CFN (Imm2, #44), at a pressure of 3 GPa by rVV10 -> average electron effective mass 0.80 m0
Ga4AlBN6 (P3m1, #156) by MGGAC -> average electron effective mass 0.25 m0
Al3AsS3 (Cm, #8) by LDA -> average electron effective mass 0.40 m0
ordered In0.25Ga0.75P (P3m1, #156), under biaxial strain of -3% in the (10-10) plane, other dimensions fixed by GAM -> average electron effective mass 0.22 m0